orthorhombic In2Au9Sr3 (Immm) by r²SCAN => electric field gradient (EFG) Vzz at indium nuclei -5.42 ×10²¹ V/m², EFG asymmetry parameter η at the In site 0.19, In quadrupolar coupling constant CQ (absolute value) 101 MHz, frequency of the uppermost In NQR line 16.8 MHz
monoclinic BiKCsO3 (C2/c) by r²SCAN => atomic volume 21.9 Å³/atom
triclinic C16H12ClFN2 (P-1) by HSE => computed Eg (direct) 2.66 eV, computed band gap with SOC 2.66 eV
tetragonal GaFeIr2 (P4/mmm) by r²SCAN => mean ε2 over 800–2500 nm (interband only, no Drude term) 18